Simulation summary

- rhombohedral Ru2Pt (R32, rhombohedral), Au at the Ru position (Au_Ru) (next to 6 Pt and 6 Ru), 1 in 16: rSCAN density of states within about 0.4 eV of the Fermi level 1.147 states/eV per atom
- AlB2-type TaB2: PW91 density of states within about 0.4 eV of the Fermi level 0.329 states/eV per atom
- hexagonal WVS4 (P-6m2, hexagonal), P at the S position (P_S) (next to 3 W), 1 in 16: PBE+D3(BJ) density of states within about 0.4 eV of the Fermi level 0.408 states/eV per atom, spin polarisation near the Fermi level -19.28 %, net spin moment of the cell 3.026 μB, largest spin moment on one atom 0.726 μB
- trigonal IrCo2 (P-3m1, trigonal), neutral H interstitial (H_i), 27-atom cell: DFT-PBEsol (remark: not the ground state) density of states within about 0.4 eV of the Fermi level 1.279 states/eV per atom, spin polarisation near the Fermi level -23.68 %, net spin moment of the cell 29.48 μB, largest spin moment on one atom 1.643 μB
- fcc K: DFT-PBE density of states within about 0.4 eV of the Fermi level 0.807 states/eV per atom, Drude plasma energy (mean over directions) 4.167 eV, resistivity times mean free path, ρλ (mean over directions) 22.36 10⁻¹⁶ Ω m²; vs lab value: K (Im-3m): plasma energy = 3.84 eV (300 K, extrapolated from infrared, Drude fit from infrared)
- L12 FePd3, Mn at the Fe position (Mn_Fe), 25% Mn: DFT (LDA) density of states within about 0.4 eV of the Fermi level 0.979 states/eV per atom, spin polarisation near the Fermi level -33.18 %, net spin moment of the cell 16.93 μB, largest spin moment on one atom 3.836 μB
- trigonal CaAlAs (P3m1, trigonal): vdW-DF-cx density of states within about 0.4 eV of the Fermi level 0.108 states/eV per atom
- zinc blende CuO: DFT-PBEsol density of states within about 0.4 eV of the Fermi level 1.046 states/eV per atom
- tetragonal Ba2TiNbO6 (P4/mmm, tetragonal): DFT-PBEsol density of states within about 0.4 eV of the Fermi level 0.206 states/eV per atom
- Ni2CuAl (Pmm2): DFT-PBEsol density of states within about 0.4 eV of the Fermi level 0.624 states/eV per atom
- monoclinic ZrPt3Si4 (Pm, monoclinic), As at the Si position (As_Si) (site 3 of 4), 1 in 16: DFT-PBE density of states within about 0.4 eV of the Fermi level 0.487 states/eV per atom
- cubic Li3Au (Fm-3m, cubic), neutral Li-on-Au antisite defect (Li_Au), 32-atom cell: DFT-PBEsol density of states within about 0.4 eV of the Fermi level 0.347 states/eV per atom
- cubic Li2PdAl (F-43m, cubic), Ge at the Al position (Ge_Al), 1 in 8: vdW-DF-cx (remark: doubtful) density of states within about 0.4 eV of the Fermi level 0.358 states/eV per atom
- monoclinic Hf2Ti3NbN6 (C2/m, monoclinic), C at the N position (C_N) (next to 3 Hf and 3 Ti), 16.7% C: DFT-PBEsol density of states within about 0.4 eV of the Fermi level 0.365 states/eV per atom
- cubic Nb3Sb (Pm-3n, cubic): DFT-r2SCAN density of states within about 0.4 eV of the Fermi level 0.539 states/eV per atom, shear modulus (Hill average) 86.04 GPa, Young's modulus (Hill average) 222.7 GPa, elastic constant C11 325.3 GPa, elastic constant C12 108.0 GPa, elastic constant C44 73.56 GPa
- D024 HfPd3, neutral Hf vacancy defect (Vac_Hf) (site 2 of 2), 32-atom cell: DFT-PBEsol density of states within about 0.4 eV of the Fermi level 0.365 states/eV per atom
- ZrTaSnS6, two-dimensional structure: DFT-PBEsol density of states within about 0.4 eV of the Fermi level 0.261 states/eV per atom
- Hf2TaS5Se (P3m1), neutral Ta-on-Hf antisite (site 2 of 2), 36-atom cell: DFT-PBE density of states within about 0.4 eV of the Fermi level 0.303 states/eV per atom
- rock salt HfN (Fm-3m, cubic): DFT (LDA) density of states within about 0.4 eV of the Fermi level 0.307 states/eV per atom
- monoclinic Pt3Zn3Al2 (Pm, monoclinic), neutral Pt-on-Al antisite defect (Pt_Al) (13-fold site), 32-atom cell: AM05 density of states within about 0.4 eV of the Fermi level 0.314 states/eV per atom
- cubic HfZrMo4 (F-43m, cubic): DFT-PBE density of states within about 0.4 eV of the Fermi level 0.623 states/eV per atom
- Co2NiSi6 (C2/m), neutral Ni vacancy, 36-atom cell: DFT-r2SCAN density of states within about 0.4 eV of the Fermi level 0.253 states/eV per atom
- tetragonal WGeSi (I4mm, tetragonal), Sn at the Ge position (Sn_Ge), 1 in 9: DFT-PBE density of states within about 0.4 eV of the Fermi level 0.201 states/eV per atom
- trigonal Ge3C (P3m1, trigonal), neutral Ge self-interstitial (Ge_i), 32-atom cell: DFT-PBEsol density of states within about 0.4 eV of the Fermi level 0.210 states/eV per atom